formula & case & method & remark & result \\
\hline
4-layer GaS with stacking sequence AbbA-BccB-CbbC-AccA & stacking listed bottom to top, anions in uppercase & HSE06-D3(BJ) on r2SCAN+rVV10 geometries & not checked against measurements & electrostatic potential step (vacuum above minus below) 0.0 mV; out-of-plane 2D polarization (positive upward) 0.000 pC/m \\
bilayer of GaSe-type In2SSe (S-In-In-Se from the bottom) midway between AbbA BccB and AbbA CaaC stacking & stacking listed bottom to top, anions in uppercase & HSE06-D3(BJ) on r2SCAN+rVV10 geometries & not checked against measurements & electrostatic potential step (vacuum above minus below) 355.6 mV \\
two-layer vdW heterostructure stacked AbA CaC with MoSe2 beneath H-MoSTe (Te-Mo-S from the bottom) & sites labeled bottom to top, uppercase for anions and lowercase for cations, strained to the same lattice parameter & rev-vdW-DF2 & not checked against measurements & electrostatic potential step (vacuum above minus below) -1261.7 mV; interlayer shear mode of rigid layers 18.2 cm-1; interlayer breathing mode of rigid layers 29.1 cm-1 \\
AbC AcB-stacked antiparallel bilayer GeI2 & stacking listed bottom to top, anions in uppercase & rev-vdW-DF2 & not checked against measurements & electrostatic potential step (vacuum above minus below) 9.7 mV; interlayer shear mode of rigid layers 12.4 cm-1; interlayer breathing mode of rigid layers 24.4 cm-1; mean electrostatic potential at the upper layer's atoms minus the lower's 9.6 mV \\
ZrSSe (S-Zr-Se from the bottom) on SnS2 bilayer in AbC BcA stacking & sites labeled bottom to top, uppercase for anions and lowercase for cations, strained to the same lattice parameter & HSE06-D3(BJ) on r2SCAN+rVV10 geometries & not checked against measurements & electrostatic potential step (vacuum above minus below) 4.2 mV \\
a bilayer of SnSSe (Se-Sn-S from the bottom) on HfSe2 in AbC CaB stacking & sites lettered from the bottom, anions in capitals, strained to a common lattice & optB86b-vdW & not checked against measurements & electrostatic potential step (vacuum above minus below) -248.8 mV \\
SnSSe (S-Sn-Se upward) stacked on GaSe in the AbbA CbA configuration & sites labeled bottom to top, uppercase for anions and lowercase for cations, strained to the same lattice parameter & optB86b-vdW & not checked against measurements & electrostatic potential step (vacuum above minus below) 164.9 mV; interlayer shear mode of rigid layers 17.5 cm-1; interlayer breathing mode of rigid layers 26.4 cm-1 \\
HfSSe-on-GaSe bilayer, AbbA CaB stacked, with the HfSSe layer ordered S-Hf-Se upward & sites labeled bottom to top, uppercase for anions and lowercase for cations, strained to the same lattice parameter & optB86b-vdW & not checked against measurements & electrostatic potential step (vacuum above minus below) -6.6 mV; interlayer shear mode of rigid layers 10.8 cm-1; interlayer breathing mode of rigid layers 26.0 cm-1 \\
SnSe2-supported SnSSe layer (S-Sn-Se bottom to top) in the registry halfway between AbC AbC and AbC BcA & sites labeled bottom to top, uppercase for anions and lowercase for cations, strained to the same lattice parameter & optB86b-vdW & not checked against measurements & electrostatic potential step (vacuum above minus below) 237.7 mV \\
a bilayer of MoSSe (S-Mo-Se from the bottom) on MoSSe (Se-Mo-S from the bottom) in AbA BcB stacking & at -4% biaxial strain, sites lettered from the bottom, anions in capitals & rev-vdW-DF2 & not checked against measurements & electrostatic potential step (vacuum above minus below) -63.4 mV; interlayer shear mode of rigid layers 19.5 cm-1; interlayer breathing mode of rigid layers 32.4 cm-1; splitting of the top two valence bands at K 64 meV; mean electrostatic potential at the upper layer's atoms minus the lower's -60.9 mV \\
parallel-stacked CdCl2 on top of ZrSe2, halfway from AbC AbC to AbC BcA stacking & sites labeled bottom to top, uppercase for anions and lowercase for cations, strained to the same lattice parameter & optB86b-vdW & not checked against measurements & electrostatic potential step (vacuum above minus below) 58.4 mV \\
PtSSe (S-Pt-Se upward) on SnS2, AbC BaC stacked heterobilayer & sites labeled bottom to top, uppercase for anions and lowercase for cations, strained to the same lattice parameter & rev-vdW-DF2 & not checked against measurements & electrostatic potential step (vacuum above minus below) 485.4 mV; interlayer shear mode of rigid layers 20.4 cm-1; interlayer breathing mode of rigid layers 29.4 cm-1 \\